Simulation summary

When the reaction Mo((CH3)3CN)2(N(CH3)2)2* → Mo((CH3)3CN)2(N(CH3)2)* + N(CH3)2* on Mo(110) precovered with 1.1 (CH3)3CN per nm² (in-plane cell area 1.75 nm²) is calculated with RPBE//rev-vdW-DF2 (remark: an adsorbed state may be short-lived; the barrier may be far too high, as the top wasn't joined to the reactant; no saddle, as the path falls straight to the products; the reactant is unbound in this method, so this means little), the activation energy along the proposed path, from the adsorbed reactant is 0.18 eV.
We ran optB88-vdW//rev-vdW-DF2 on on Ru(10-11), the step Ru(cyclo-C(CHCH3)CHCHCHCHCH)(CH2CHCHCH2)(a) → Ru(CH2CHCHCH2)(a) + cyclo-C(CHCH3)CHCHCHCHCH(a) (remark: the same calculation in rev-vdW-DF2 missed its lab check; a bond is so stretched that an adsorbate may be little more than its pieces; no saddle, and the path may rise further) and found that its activation energy along the proposed path, from the adsorbed reactant is 0.16 eV.
We ran optB88-vdW//rev-vdW-DF2 on scission of surface-bound P2 to 2 surface-bound P atoms on the Al/Ir termination of IrAl(110) (remark: the same calculation in rev-vdW-DF2 missed its lab check; an adsorbate's atoms are at most weakly bonded to each other; no saddle, and the path may rise further) and found that its activation energy along the proposed path, from the adsorbed reactant is 0.06 eV.